compound  functional  remark  work of separation W_sep [J/m2]
LuPd (111)/SrCaGe (001) stack  r²SCAN+rVV10  this method failed a lab check: work of separation  1.79